## orthorhombic LaCuNiGe2 (Cmme), Si-on-Ge substitution (SiGe) (5-fold site), 1 in every 12 substituted
r2SCAN meta-GGA results
density of states within about 0.4 eV of the Fermi level: 0.416 states/eV per atom